DFT results

At the ωB97M(2)//PBE0-D3(BJ) level, the gas-phase reaction Ru(iPr-amd)3 + H2O → Ru(OH)(iPr-amd)2 + HiPr-amd (iPr-amd: N,N'-diisopropylacetamidinato) (remark: not checked against measurements) shows a reaction enthalpy at 298 K of 108.6 kJ/mol.
According to r2SCAN-D4//ωB97X-D3(BJ), Ir⁻ formation from gaseous Ir(C2H4) by electron attachment with loss of neutral C2H4 (remark: not checked against measurements) has a thermochemical threshold energy at 0 K of 0.62 eV.
According to PBEsol ΔSCF on r2SCAN+rVV10 geometries, a surface Ni atom (bonded to 6 Al and 3 Ni, and to S of the adsorbate; 0.1 Å above the adsorbate-free surface's top heavy atom) beside reacted SF6 (split into F3S (on Ni) and 3 × F (on Al)) on clean NiAl(110) (coverage 1.08 per nm²) (remark: its lab check passed, but had no case like this; other products may be lower) has a core-level Ni 2p3/2 binding energy (from the Fermi level, calibrated to one measured line) of 853.70 eV and a core-level Ni 2p3/2 binding-energy shift (relative to the substrate's own line) of 0.83 eV.
At the r2SCAN-D4/SMD//B3LYP-D4 level, the aqueous-phase reaction between SiHF(GeH3)2 and H2O forming SiHF(OH)(GeH3) and GeH4 (undissociated molecules at 1 mol/L in pure water, no explicit solvent) (remark: checked against only a few measurements) shows a Gibbs energy of reaction at 25 °C of -93.3 kJ/mol.